Calculated properties

compound, system, functional, lowest Hirshfeld spin population on one CH group, highest Hirshfeld spin population on one CH group
gaseous C6H5Br⁻, "doublet, anion of: bromobenzene", ωB97X-D3(BJ), -0.02, 0.04